Q: What does r2SCAN give for Ca11Fe2N10 in Cm?
A: The shear modulus is 30 GPa and the Young's modulus is 78 GPa.